| Crystal | Symmetry | Theory | Remark | ΔEf [eV per atom] |
|---|---|---|---|---|
| Ru3Pt | Imm2 | MACE-MPA-0 (machine-learned potential) | - | 0.05 |
| Ca2PdCd | Amm2 | revPBE | doubtful: it includes the strain energy of another functional's geometry | -0.49 |